First-principles data

| Compound | Symmetry | Case | Theory | Remark | Result |
|---|---|---|---|---|---|
| Al2In4N4SbP | No. 8 | - | r²SCAN | - | compression modulus 109 GPa |
| LiH2OCl | No. 51 | S_Cl center, 1 in 8 | DSH | - | calculated highest occupied to lowest unoccupied eigenvalue gap 4.540 eV; total spin magnetic moment of the cell 1 Bohr magnetons; maximum spin magnetic moment on a single atom 0.556 Bohr magnetons |
| La3Ag2Zn (110) | No. 123 | 7.9 Å film | vdW-DF2 | - | electronic density of states near the Fermi level (within about 0.2 eV) 1.231 states/eV per atom |
| TeAsCl | No. 186 | free-standing 2D crystal, 1 layer | HSE06+D3(BJ) | doubtful | VBM depth below vacuum 7.54 eV |
| MgIr8 | No. 139 | - | HSE06 | - | electronic density of states near the Fermi level (within about 0.2 eV) 0.652 states/eV per atom |
| SnGe6STe6 | No. 8 | V_Ge⁰ center (site 3 of 6), 42-atom cell, from the pure elements | MACE-MPA-0 (machine-learned potential) | - | formation energy E_f 0.09 eV |
| ordered Hf0.5Ti1.5C | No. 164 | Ti_Hf⁰ center, 36-atom cell | PBEsol | - | electronic density of states near the Fermi level (within about 0.4 eV) 0.839 states/eV per atom |
| SnGe9Si2 | Cm | neutral Sn-on-Si antisite (site 2 of 2), 36-atom cell | HSE06 | - | calculated maximum gap around the Fermi energy 0.457 eV; calculated highest occupied to lowest unoccupied eigenvalue gap 0.457 eV |